DFT results

formula & space group & system & method & remark & result \\
\hline
beta-cristobalite SiO2 & I-42d & -3% biaxial strain in the (001) plane & BKS (force field) & doubtful & strain energy per atom 1.989 meV atom⁻¹; mean biaxial stress (tension positive) -0.533 GPa \\
antifluorite Li2Se & Fm-3m & -2% biaxial strain in the (111) plane & PET-OMat-S (machine-learned potential) & - & strain energy per atom 3.790 meV atom⁻¹; mean biaxial stress (tension positive) -1.706 GPa \\
w-BN & - & -2% biaxial strain in the (10-10) plane & non-SCC DFTB (tight binding) & - & strain energy per atom 12.39 meV atom⁻¹; mean biaxial stress (tension positive) -16.46 GPa \\
GaAl2P2Sb & P3m1 & +3% uniaxial strain along [0001] & DFT (LDA) & - & strain energy per atom 8.410 meV atom⁻¹; longitudinal stress in uniaxial tension (+) or compression (−) 4.004 GPa \\
ScGaN2 & P3m1 & +1% biaxial strain in the (0001) plane & DFT (r2SCAN) & - & strain energy per atom 1.919 meV atom⁻¹; mean biaxial stress (tension positive) 2.413 GPa \\
B3 ZnO & - & -0.75% biaxial strain in the (001) plane & RPBE & - & strain energy per atom 0.474 meV atom⁻¹; mean biaxial stress (tension positive) -0.769 GPa \\
zinc-blende SiGe & - & +1% biaxial strain in the (001) plane & PET-OMat-S (machine-learned potential) & - & strain energy per atom 1.652 meV atom⁻¹; mean biaxial stress (tension positive) 1.273 GPa \\
calcite CaCO3 & R-3c & +1.6% biaxial strain in the (0001) plane, other dimensions held & PW91 & - & strain energy per atom 3.983 meV atom⁻¹; mean biaxial stress (tension positive) 3.034 GPa \\